{"compound": "periclase (MgO)", "system": "vacancy–Sc complex (V_Mg–Sc_Mg), q = +1, S = 1, near-C2v point group", "method": "PBEsol on HSE06 geometries", "remark": "HSE06, which gave the structure, may spread the hole too far", "total net spin on magnesium atoms [electrons]": -0.02, "total net spin on oxygen atoms [electrons]": 2.02, "total net spin on scandium atoms [electrons]": 0.00}